Simulation summary

orthorhombic titanium disilicide (No. 70), vacancy-mediated iridium diffusion, starting from Ir on Si's site and a vacancy of Si, whose lowest pair has Ir moved to Ti's site, axes a < b < c; r²SCAN (remark: this method missed its lab check); E_a for diffusion at constant c_v 0.03 eV
hexagonal palladium silicide (No. 189), vacancy-mediated sodium diffusion, on Pd's site, paired with a vacancy of Pd; optB86b-vdW on r2SCAN geometries (remark: the same calculation in r2SCAN missed its lab check); E_a for diffusion at constant c_v 1.12 eV
orthorhombic molybdenum mononitride (No. 62), vacancy-mediated calcium diffusion, on Mo's site, paired with a vacancy of Mo, axes b < c < a; r²SCAN (remark: this method missed its lab check; the perfect host can distort, which makes this less sure; a structure wasn't relaxed in its final electronic state); E_a for diffusion at constant c_v 2.44 eV
hexagonal tantalum disilicide (No. 180), vacancy-mediated rhenium diffusion, on Ta's site, paired with a vacancy of Ta; r²SCAN (remark: this method missed its lab check; an upper bound); E_a for diffusion at constant c_v 5.59 eV
HfB2 (P6/mmm), Cr migration by the vacancy mechanism, on Hf's site, paired with a vacancy of Hf; r²SCAN (remark: this method missed its lab check; may not be converged with the cell's size); E_a for diffusion at constant c_v 5.49 eV
cubic trimolybdenum silicide (No. 223), vacancy-mediated niobium diffusion, on Mo's site, paired with a vacancy of Mo; r²SCAN (remark: this method missed its lab check); E_a for diffusion at constant c_v 3.30 eV
tetragonal iridium oxide (No. 136), vacancy-mediated rhenium diffusion, on Ir's site, paired with a vacancy of Ir; RPBE on r2SCAN geometries (remark: the same calculation in r2SCAN missed its lab check; a lower path may be missing); E_a for diffusion at constant c_v 3.37 eV
tetragonal Ru2Al3 (No. 139), vacancy-mediated scandium diffusion, on Al's site, paired with a vacancy of Al; PBEsol on r2SCAN geometries (remark: the same calculation in r2SCAN missed its lab check; an upper bound); E_a for diffusion at constant c_v 1.08 eV
tetragonal tungsten disilicide (No. 139), vacancy-mediated niobium diffusion, on W's site, paired with a vacancy of W; PBEsol on r2SCAN geometries (remark: the same calculation in r2SCAN missed its lab check; may not be converged with the cell's size; a structure wasn't relaxed in its final electronic state; an upper bound); E_a for diffusion at constant c_v 6.89 eV
tetragonal molybdenum disilicide (No. 139), vacancy-mediated hafnium diffusion, on Mo's site, paired with a vacancy of Mo; optB86b-vdW on r2SCAN geometries (remark: the same calculation in r2SCAN missed its lab check; may not be converged with the cell's size; an upper bound); E_a for diffusion at constant c_v 5.66 eV
Al3Sc (Pm-3m), Y migration by the vacancy mechanism, starting from Y on Al's site and a vacancy of Al, whose lowest pair has Y moved to Sc's site; RPBE on r2SCAN geometries (remark: the same calculation in r2SCAN missed its lab check); E_a for diffusion at constant c_v 0.85 eV
orthorhombic rhodium silicide (No. 62), vacancy-mediated chromium diffusion, on Rh's site, paired with a vacancy of Rh, axes b < a < c; PBEsol on r2SCAN geometries (remark: the same calculation in r2SCAN missed its lab check; an upper bound); E_a for diffusion at constant c_v 2.80 eV
IrAl (Pm-3m), Co migration by the vacancy mechanism, on Ir's site, paired with a vacancy of Ir; optB86b-vdW on r2SCAN geometries (remark: the same calculation in r2SCAN missed its lab check; may not be converged with the cell's size; an upper bound); E_a for diffusion at constant c_v 4.44 eV
hexagonal molybdenum phosphide (No. 187), vacancy-mediated gallium diffusion, on Mo's site, paired with a vacancy of Mo; PBEsol on r2SCAN geometries (remark: the same calculation in r2SCAN missed its lab check; a structure wasn't relaxed in its final electronic state); E_a for diffusion at constant c_v 3.39 eV
tetragonal Nb4N3 (No. 139), vacancy-mediated yttrium diffusion, on Nb's site, paired with a vacancy of Nb; PBEsol on r2SCAN geometries (remark: the same calculation in r2SCAN missed its lab check); E_a for diffusion at constant c_v 3.86 eV
orthorhombic zirconium disilicide (No. 63), vacancy-mediated cobalt diffusion, on Si's site, paired with a vacancy of Si, axes c < a < b; optB86b-vdW on r2SCAN geometries (remark: the same calculation in r2SCAN missed its lab check); E_a for diffusion at constant c_v 1.25 eV
cubic cobalt disilicide (No. 225), vacancy-mediated osmium diffusion, on Co's site, paired with a vacancy of Co; RPBE on r2SCAN geometries (remark: the same calculation in r2SCAN missed its lab check; an upper bound); E_a for diffusion at constant c_v 1.87 eV
cubic platinum dialuminide (No. 225), vacancy-mediated nickel diffusion, on Al's site, paired with a vacancy of Al; r²SCAN (remark: this method missed its lab check); E_a for diffusion at constant c_v 0.94 eV
cubic RuTi (No. 221), vacancy-mediated hafnium diffusion, starting from Hf on Ru's site and a vacancy of Ru, whose lowest pair has Hf moved to Ti's site; PBEsol on r2SCAN geometries (remark: the same calculation in r2SCAN missed its lab check; a structure wasn't relaxed in its final electronic state; may not be converged with the cell's size; an upper bound); E_a for diffusion at constant c_v 3.74 eV
cubic ScAl (No. 221), vacancy-mediated bismuth diffusion, starting from Bi on Sc's site and a vacancy of Sc, whose lowest pair has Bi moved to Al's site; r²SCAN (remark: this method missed its lab check; the whole cell distorts, so it may depend on the cell's size; may not be converged with the cell's size; an upper bound); E_a for diffusion at constant c_v 0.85 eV
hexagonal tungsten carbide (No. 187), vacancy-mediated lanthanum diffusion, on W's site, paired with a vacancy of W; optB86b-vdW on r2SCAN geometries (remark: the same calculation in r2SCAN missed its lab check; may not be converged with the cell's size); E_a for diffusion at constant c_v 2.61 eV
trigonal divanadium nitride (No. 162), vacancy-mediated silicon diffusion, on V's site, paired with a vacancy of V; r²SCAN (remark: this method missed its lab check); E_a for diffusion at constant c_v 2.09 eV
cubic ruthenium aluminide (No. 221), vacancy-mediated calcium diffusion, on Al's site, paired with a vacancy of Al; PBEsol on r2SCAN geometries (remark: the same calculation in r2SCAN missed its lab check; an upper bound; the vacancy wasn't relaxed in its final electronic state); E_a for diffusion at constant c_v 3.03 eV
Ti2AlN (P63/mmc), Rh migration by the vacancy mechanism, on Al's site, paired with a vacancy of Al; RPBE on r2SCAN geometries (remark: the same calculation in r2SCAN missed its lab check); E_a for diffusion at constant c_v 0.81 eV
cubic hafnium carbide (No. 225), vacancy-mediated iridium diffusion, on C's site, paired with a vacancy of C; r²SCAN (remark: this method missed its lab check); E_a for diffusion at constant c_v 3.17 eV
RuSi (Pm-3m), Sc migration by the vacancy mechanism, on Ru's site, paired with a vacancy of Ru; r²SCAN (remark: this method missed its lab check; may not be converged with the cell's size; an upper bound); E_a for diffusion at constant c_v 3.11 eV
TiTaN2 (I41/amd), Au migration by the vacancy mechanism, an ordered alloy, on N's site, paired with a vacancy of N; PBEsol on r2SCAN geometries (remark: the same calculation in r2SCAN missed its lab check); E_a for diffusion at constant c_v 2.22 eV
tetragonal Ti2CN (No. 141), rhenium–vacancy pair moving on the titanium sublattice, an ordered alloy; r²SCAN (remark: this method missed its lab check); E_a for diffusion at constant c_v 3.93 eV
Ti3SiC2 (P63/mmc), In migration by the vacancy mechanism, on Si's site, paired with a vacancy of Si; r²SCAN (remark: this method missed its lab check); E_a for diffusion at constant c_v 0.94 eV
hexagonal niobium diboride (No. 191), vacancy-mediated antimony diffusion, on Nb's site, paired with a vacancy of Nb; optB86b-vdW on r2SCAN geometries (remark: the same calculation in r2SCAN missed its lab check); E_a for diffusion at constant c_v 4.78 eV
TaC (Fm-3m), K migration by the vacancy mechanism, on Ta's site, paired with a vacancy of Ta; optB86b-vdW on r2SCAN geometries (remark: the same calculation in r2SCAN missed its lab check); E_a for diffusion at constant c_v 5.48 eV
trigonal Ni2Al3 (No. 164), vacancy-mediated tin diffusion, on Al's site, paired with a vacancy of Al; RPBE on r2SCAN geometries (remark: the same calculation in r2SCAN missed its lab check; an upper bound); E_a for diffusion at constant c_v 0.60 eV